ordered NaBr₀.₅Cl₀.₅ (P4/mmm), 1/1 SL by PBEsol → atomic volume 24.0 Å^3/atom
Co₂PtNiAlSi (I2₁2₁2₁), -1.5% (100) biaxial strain by optB88-vdW → near-Fermi-level density of states (DOS, window half-width ≈ 0.4 eV) 0.904 states/eV per atom
indium aluminum nitride (In₆AlN₇) (I4̄m2) by PBEsol → atomic volume 14.7 Å^3/atom
rubidium gold copper selenide (Rb₂AuCuSe₂) (C2/m) by TASK → effective mass of electrons 0.44 mₑ
Ga₇NAs₆ (R3m) by r²SCAN → ΔH_f -0.33 eV per atom
Cu₂GeS₂Te (Imm2), ε_[010] = -1%, uniaxial by SevenNet-l3i5 (machine-learned potential) → minimum optical phonon frequency ω_min at the Γ point (imaginary modes negative) 63.65 1/cm
tin tantalum niobium oxide (SnTaNbO₆) (Cm), -0.5% (001) biaxial strain by SevenNet-l3i5 (machine-learned potential) → atomic volume 14.9 Å^3/atom
strontium telluride (Sr₄Te₃) (R3̄m), ε_[112̄0] = +1%, uniaxial by PET-MAD-S 1.6 (machine-learned potential) → atomic volume 42.1 Å^3/atom
intermetallic CeAu₂Mg (Fm3̄m) by WC (remark: doubtful) → Fermi velocity averaged over the Fermi surface 2.088 10⁵ m/s
phi-AgIn2 (I4/mcm) by r²SCAN (remark: without LO-TO splitting) → highest phonon wavenumber at q = 0 (without LO–TO splitting) 162 1/cm
ZnInAsSe (R3m), -0.5% biaxial strain in the (0001) plane by TM → calculated energy band gap 0.39 eV
AsNO (Cc) by SCAN+rVV10 → calculated energy band gap 2.90 eV
ordered Mg₀.₂Zn₀.₈Se (R3m) by PBEsol+D4 → atomic volume 22.6 Å^3/atom
tin lead silicide (Sn₂PbSi₅) (P4̄2m), ε_[001] = -1.5%, uniaxial by r²SCAN → atomic volume 25.6 Å^3/atom
intermetallic TaNiCu₄ (F4̄3m) by HSE06 → near-Fermi-level density of states (DOS, window half-width ≈ 0.4 eV) 0.373 states/eV per atom
Ga3AlSbAs3 (P3m1) by HSE06 → Debye temperature derived from elastic moduli 330.9 K